DFT results

formula  symmetry  method  density of states within about 0.2 eV of the Fermi level [states/eV per atom]  mean Fermi velocity [10⁵ m/s]  Drude plasma energy (mean over directions) [eV]  resistivity times mean free path, ρλ (mean over directions) [10⁻¹⁶ Ω m²]
orthorhombic intermetallic LaAu  Cmcm  PBEsol  0.735  4.341  4.014  16.58